{"formula": "W2MoO6", "sg": "P42/mnm", "case": "element: W", "xc": "PBEsol+U+V", "mean Hubbard parameter U from linear-response calculations [eV]": 4.29, "mean linear-response V (metal–ligand) [eV]": 1.12, "fraction of d character at the top of the valence band in PBEsol+U+V [%]": 64}
{"formula": "lithium manganese phosphate", "sg": "Cmcm", "case": "element: Mn", "xc": "PBEsol+U+V", "mean Hubbard parameter U from linear-response calculations [eV]": 6.62, "mean linear-response V (metal–ligand) [eV]": 0.96, "fraction of d character at the top of the valence band in PBEsol+U+V [%]": 21}
{"formula": "nickel trifluoride", "sg": "R-3", "case": "element: Ni", "xc": "PBEsol+U+V", "mean Hubbard parameter U from linear-response calculations [eV]": 9.48, "mean linear-response V (metal–ligand) [eV]": 1.44, "fraction of d character at the top of the valence band in PBEsol+U+V [%]": 7}
{"formula": "tetragonal bismuth ferrite", "case": "element: Fe", "xc": "PBEsol+U+V", "mean Hubbard parameter U from linear-response calculations [eV]": 6.15, "mean linear-response V (metal–ligand) [eV]": 1.14, "fraction of d character at the top of the valence band in PBEsol+U+V [%]": 11}
{"formula": "MnFeO2(OH)2", "sg": "Cc", "case": "element: Mn", "xc": "PBEsol+U+V", "mean Hubbard parameter U from linear-response calculations [eV]": 7.02, "mean linear-response V (metal–ligand) [eV]": 0.98, "fraction of d character at the top of the valence band in PBEsol+U+V [%]": 24}
{"formula": "manganese oxide (Mn5O8)", "sg": "C2/m", "case": "element: Mn", "xc": "PBEsol+U+V", "mean Hubbard parameter U from linear-response calculations [eV]": 7.53, "mean linear-response V (metal–ligand) [eV]": 1.09, "fraction of d character at the top of the valence band in PBEsol+U+V [%]": 19}